Crystal; Space group; Theory; Result
RbPuWO6; Imma, no. 74; r2SCAN meta-GGA; "electron effective mass mn* (density of states) 6.9 m0; effective density of states for electrons at room temperature 4.5e+20 per cm³; energy offset of the next same-spin conduction band 0.00 eV; effective hole mass 6.0 m0; DOS effective mass m*_DOS (holes) 6.5 m0; valence-band effective DOS at room temperature 4.2e+20 per cm³"
Zr4CoCuAs2; Pm, no. 6; r2SCAN meta-GGA; "mean atoms-in-molecules (AIM) charge on Zr 1.45 e; mean atoms-in-molecules (AIM) charge on Co -1.40 e; mean atoms-in-molecules (AIM) charge on Cu -1.23 e; mean atoms-in-molecules (AIM) charge on As -1.58 e"
Ca2Ni4GeSi; P-3m1, no. 164; r2SCAN meta-GGA; "shortest Ni–Si bond length 2.34 angstrom; shortest Ni–Ge bond length 2.35 angstrom; shortest Ca–Ni bond length 2.80 angstrom"
TaNb6W5; Immm, no. 71; r2SCAN meta-GGA; "mean atoms-in-molecules (AIM) charge on Ta 0.14 e; mean atoms-in-molecules (AIM) charge on Nb 0.59 e; mean atoms-in-molecules (AIM) charge on W -0.74 e"
ScZr3Rh4; Pmmm, no. 47; r2SCAN meta-GGA; "intensity reflection coefficient at 450 nm 34 %; intensity reflection coefficient at 550 nm 39 %; intensity reflection coefficient at 633 nm 50 %; intensity reflection coefficient at 650 nm 52 %"
RbAgPbCl6; P312, no. 149; r2SCAN+rVV10 shifted to the HSE06 gap; "zero-frequency electronic refractive index 1.81; high-frequency dielectric constant 3.29; refractive index at 589 nm 1.79; long-wavelength birefringence 0.052; Δn(589 nm) 0.004; direct absorption onset at α = 1 μm⁻¹ 1.88 eV"
Na3Li3MnCl8; R-3m, no. 166; HSE06 hybrid DFT; computed minimum direct band gap 5.61 eV
CeNiIn; P-62m; r2SCAN meta-GGA; "N_5d(EF) of Ce in states/(eV·Ce atom) 0.52; N_4f(EF) of Ce in states/(eV·Ce atom) 2.79; N_3d(EF) of Ni in states/(eV·Ni atom) 0.31; N_5s(EF) of In in states/(eV·In atom) 0.027; N_5p(EF) of In in states/(eV·In atom) 0.43"
Rh4Ir3Zn; C2/m, no. 12; r2SCAN meta-GGA; "elastic constant C44 186 GPa; elastic constant C55 125 GPa; elastic constant C66 195 GPa; elastic constant C15 -26.7 GPa; elastic constant C25 0.1 GPa; elastic constant C35 41.2 GPa"
Cs3Sr2CaBr9; P-3m1, no. 164; r2SCAN+rVV10; "mean atoms-in-molecules (AIM) charge on Cs 0.89 e; mean atoms-in-molecules (AIM) charge on Sr 1.57 e; mean atoms-in-molecules (AIM) charge on Ca 1.55 e; mean atoms-in-molecules (AIM) charge on Br -0.82 e"
Th2Au3Zn; Imm2; r2SCAN meta-GGA; E_f -0.71 eV atom⁻¹
BiSb11; Cm, no. 8; r2SCAN+rVV10; compression modulus 38 GPa
YPt2Ga; P63/mmc, no. 194; r2SCAN meta-GGA; "ε2^inter(0.5 eV) 84; ε2^inter(0.75 eV) 49; ε2^inter(1 eV) 32; ε2^inter(1.25 eV) 23; ε2^inter(1.5 eV) 19; ε2^inter(2 eV) 11"
Na3WF8; C2/c, no. 15; r2SCAN+U; "electron effective mass mn* (density of states) 7.9 m0; effective density of states for electrons at room temperature 5.6e+20 per cm³; energy offset of the next same-spin conduction band 0.00 eV; energy distance to the bottom of the conduction band of opposite spin 0.07 eV; effective hole mass 14 m0; DOS effective mass m*_DOS (holes) 11 m0"
Ag2SnGeBr6; R3, no. 146; r2SCAN+rVV10; "electron mass m* in the basal (ab) plane 0.94 m0; effective mass of electrons along the crystallographic c axis 0.71 m0"
CaB4O6F2; P-1, no. 2; r2SCAN meta-GGA; "modulus of rigidity 27.4 GPa; Young's modulus 69.7 GPa; Poisson's ratio ν 0.27; ρ 2.36 g/cm³; bulk modulus 41.7 GPa; universal elastic anisotropy index 8.5"
Y2RhPtAl4; Amm2, no. 38; r2SCAN meta-GGA; "abs. cross section per particle volume (small sphere in water, 400–700 nm) 19 μm²/μm³; abs. cross section per particle volume (small sphere in water, 700–1350 nm) 6.0 μm²/μm³"
Na2AgPdBr6; P1; r2SCAN+rVV10; net magnetic moment μ 0.10 μ_B/atom
CsLaTiO4; P21/m, no. 11; HSE06 hybrid DFT; "computed minimum direct band gap 5.81 eV; computed band gap in the presence of spin-orbit coupling 5.77 eV"
BaPt2Zn; R-3m, no. 166; r2SCAN meta-GGA; product of resistivity and electron mean free path along the least favourable axis 41.6 ×10⁻¹⁶ Ω m²
Sr2IrGa7; P-4m2; r2SCAN meta-GGA; product of resistivity and electron mean free path along the least favourable axis 25.4 ×10⁻¹⁶ Ω m²
Ru2HfGa; P4/mmm, no. 123; r2SCAN meta-GGA; E_f -0.65 eV atom⁻¹
Ra2MnBr6; P21/c, no. 14; r2SCAN+U+rVV10; E_f -2.09 eV atom⁻¹
Hf2NiCu3Ga2; P3m1, no. 156; r2SCAN meta-GGA; DOS at the Fermi level (SOC included) 0.40 per eV per atom
CsGaMo2O8; P-3m1, no. 164; HSE06 hybrid DFT; "computed minimum direct band gap 5.63 eV; computed band gap in the presence of spin-orbit coupling 5.57 eV"
Ce3CuSiS7; P63, no. 173; r2SCAN meta-GGA; "number of electrons in occupied 5d states per Ce atom 1.7; number of electrons in occupied 4f states per Ce atom 1.2; occupied Ce 4f band centre relative to the VBM -0.24 eV; number of electrons in occupied 3d states per Cu atom 9.7; occupied Cu 3d band centre relative to the VBM -2.58 eV; number of electrons in occupied 3p states per Si atom 2.1"
Zr4O5N2; P1; r2SCAN meta-GGA; atomic volume 12.0 Å³ per atom
Cs4Au7Sn2; R-3m, no. 166; r2SCAN meta-GGA; "shortest Au–Sn bond length 2.65 angstrom; smallest gold–gold separation d_min 2.78 angstrom; shortest Cs–Au bond length 3.64 angstrom"
V6Cr5Ga; Immm, no. 71; r2SCAN meta-GGA; atomic volume 12.9 Å³ per atom
CmTa2O7; C2/m, no. 12; r2SCAN meta-GGA; "product of resistivity and electron mean free path along the least favourable axis 294 ×10⁻¹⁶ Ω m²; charge-current spin polarization Pj 100 %"
BaYZn3GaO7; P63mc; r2SCAN meta-GGA; "modulus of rigidity 45.4 GPa; Young's modulus 122 GPa; Poisson's ratio ν 0.34; ρ 5.60 g/cm³; bulk modulus 128 GPa; universal elastic anisotropy index 0.07"
Sr3ZnAl3; C2/m, no. 12; r2SCAN meta-GGA; E_f -0.23 eV atom⁻¹